Simulation summary

formula & system & functional & remark & stable charge across the gap of amorphous Si3N4 [e] \\
\hline
Ga_Si close to the SiO2–Si3N4 interface & 1.1 Å deep in the a-SiO2 layer measured from interface 2, bonded to 1 N and 3 O & TASK & one site in one model; shallow levels aren't counted & -1 \\